Simulation summary

At the r²SCAN level, a substitutional Nb impurity at the Ga site ($\mathrm{Nb_{Ga}}$) in Ga$_2$Te$_5$ in I4/m (25% Nb) shows a total spin magnetic moment of the cell of 2 μB and a maximum local spin moment of 1.477 μB.
At the r2SCAN+rVV10 level, a substitutional O impurity at the N site ($\mathrm{O_{N}}$) (site 5 of 6) in BaWN$_3$ in P1 (1 in 18) shows a total spin magnetic moment of the cell of 1 μB and a maximum local spin moment of 0.240 μB.
According to PBEsol, a substitutional In impurity at the Cd site ($\mathrm{In_{Cd}}$) (next to 4 Se) in Cd$_3$Zn$_2$Se$_2$Te$_3$ in Cm (1 in 9) (remark: doubtful: the moment doesn't fit the electron count, so bands are partly filled on this k-mesh) has a total spin magnetic moment of the cell of 0.556 μB and a maximum local spin moment of 0.108 μB.
According to PBEsol, a neutral O vacancy defect ($\mathrm{v_{O}}$) (site 3 of 3) in Gd$_2$Ge$_2$O$_7$ in C2/m (33-atom cell) has a total spin magnetic moment of the cell of 42 μB and a maximum local spin moment of 6.855 μB.